Simulation summary

When interstitial O near the interface of SiO2 on Si(110) (9.3 Å into the Si from interface 1, bonded to 2 Si at charge 0, Fermi level at the VBM of Si, against O2 molecules) is calculated with HISS (remark: one site in one model; not checked against measurements), the formation energy (charge 0) is -2.83 eV. When an O atom (bonded to 2 In and 2 Zn; 2.38 Å from the defect) at interstitial H (charge -1; as H on metal; nearest metals Zn at 1.6 Å, Zn at 1.9 Å, In at 2.0 Å, Zn at 2.2 Å and In at 3.4 Å) in a-InGaZnO (In:Ga:Zn = 5:1:6) is calculated with r²SCAN (remark: not checked against measurements; a learned potential made the glass; usually not the lowest form at this charge; without the cell's charged background, about 0.2 eV higher per unit of positive charge; with the core hole its sign may differ), the initial-state O 1s binding-energy shift (relative to its element's mean in the defect-free film) is -0.10 eV and the initial-state O 1s binding-energy shift (relative to the same atom without the defect) is -0.23 eV. We ran HSE06 ΔSCF on r²SCAN+rVV10 geometries on a C atom (in C7H18NSi, which has no bond to the surface; bonded to 3 H and Si; C-Si 1.86 Å) of reacted trimethyl(pyrrolidino)silane (turned into C7H18NSi (with H from the slab, with no bond to the surface)) on hydroxylated anatase TiO₂(001) surface (4.7 terminal OH/nm²) (adsorption density 0.78 nm⁻²) (remark: not checked against measurements; the real surface's full reconstruction is left out; other products may be lower) and found that its core-level C 1s binding-energy shift (relative to C bonded to 3 H and Si in gaseous SiMe3(NC4H8)) is 1.51 eV. When a Zn antisite on the Ga site next to a vacancy on the Ga sublattice (Zn_Ga–V_Ga) in Ga1 In1 O4 Zn1 (P2/m, No. 10) (cation-ordered cell, M = 1 μB at charge -1, M = 0 μB at charge -2) is calculated with DD-r²SCAN (remark: one charge is never the lowest (negative U); the spin is unsure; the pair isn't bound at some charges; such values missed their lab check), the relaxation energy (charge -1, from the geometry of charge -2) is 1.69 eV and the relaxation energy (charge -2, from the geometry of charge -1) is 1.64 eV. When a Tc substitutional on Zr (Tc_Zr) in monoclinic ZrO₂ (P2₁/c, No. 14) (charge 0, spin 3/2, about C1 symmetry, nucleus: O with 3 Zr at 2.08 to 2.16 Å, 2.77 Å from the atom with the most spin) is calculated with HSE06, the isotropic ¹⁷O hyperfine coupling a is -5.99 MHz, the axial ¹⁷O hyperfine coupling b (A∥ = a + 2b) is -1.72 MHz, the quadrupole coupling eQVzz/h of ¹⁷O is 1.70 MHz, the field-gradient asymmetry η is 0.39, the net spin on the atom (in its Voronoi cell) is 0.033 electrons and the net s spin on the atom (in its PAW sphere) is 0.002 electrons. We ran r²SCAN on the Al-for-Mo substitution at the coincidence interface of Ti(0001) on tetragonal MoSi₂(110) (solute coverage 1 atom per 0.71 nm², 4:9 coincidence cell, 0.1° rotation, Ti strained 2.8% and 2.5%) (remark: not checked against measurements; an idealized interface, with no sites tried inside the Ti) and found that its segregation energy from a substitutional site in bulk MoSi2 (negative if bound) (most stable site) is -2.53 eV. We ran r²SCAN on MgZnO₂ (Pmc2₁) with 6.25% Mo substitution for Zn (1.3×10²¹ cm⁻³) (ordered alloy, periodic array of neutral dopants, at the undoped r2SCAN lattice, site symmetry 1, no spin-orbit coupling) (remark: the same calculation in HSE06 missed its lab check; another form is close in energy, and other methods may prefer it; dopant states pin the Fermi level, so the carrier count is an estimate) and found that its rise of the absorption edge (undoped host with as many electrons in rigid bands) is 0.349 eV, its optical effective mass (undoped host with as many electrons in rigid bands) is 0.362 m_e and its unscreened plasma energy (undoped host with as many electrons in rigid bands) is 0.810 eV. We ran LAK on r²SCAN geometries on Si-doped InAlP₂ (P4̅m2), 6.25% Si_P, 1.4×10²¹ cm⁻³ (ordered alloy, neutral dopants in a periodic supercell, undoped r2SCAN lattice parameters, without SOC) (remark: not checked against measurements; one dopant per cell can't show mixed charge states) and found that its number of free holes per dopant is 1. When the Al(CH₃)₃ adsorbate on Mo(110) precovered with acetylacetonate (acac) at an areal density of 2.3 nm⁻² (1.75 nm² cell, acac: acetylacetonate) is calculated with rev-vdW-DF2 (remark: this method missed its lab check on clean surfaces; the layer has a lower arrangement that the search missed), the adsorption energy (negative if bound) is -1.10 eV. When the aqueous conversion of [Zr(C6H5O)(OH)(H2O)6]²⁺ (dodecahedral, singlet, ligand bound by 1 phenolic O) to [Zr(C6H5O)(OH)(H2O)4]²⁺ (octahedral, singlet, ligand bound by 1 phenolic O) (balanced by liquid water; ligand, in any protonation state: phenolate) is calculated with r²SCAN-D4/SMD//B3LYP-D4 with no outer waters (remark: not checked against measurements), the standard Gibbs energy change at 25 °C is 4.7 kJ/mol. We ran PBEsol ΔSCF on r²SCAN geometries on a W atom (bonded to 1 O at 1.99 Å and 10 W at 2.64 to 3.28 Å; 2.3 Å from the defect's centre; in the electrode's outer plane) at an O vacancy (1.8 Å into the monoclinic HfO2(010) from the electrode's outer plane) in a stack of monoclinic-phase HfO₂(010) capacitor with W(110) electrodes and 5.6 excess O atoms per nm² (remark: atoms' shifts narrowly missed their lab check; one small model of the interface) and found that its core-level W 4f7/2 binding energy (from the Fermi level, calibrated to one measured line) is 31.37 eV, its core-level W 4f binding-energy shift (relative to the mean line inside the electrode without the defect) is 0.23 eV, its initial-state part of the W 4f shift (relative to the mean line inside the electrode without the defect) is 0.41 eV and its final-state (screening) part of the W 4f shift (relative to the mean line inside the electrode without the defect) is -0.18 eV. We ran r²SCAN on a Ga atom (bonded to 4 O at 1.81 to 1.94 Å) in amorphous InGaO_x (In/Ga = 1/5) (undefected host, quenched structure no. 5) (remark: such values missed their lab check; a learned potential made the glass) and found that its quadrupole coupling C_Q of ⁷¹Ga is 24.5 MHz and its field-gradient asymmetry η is 0.28.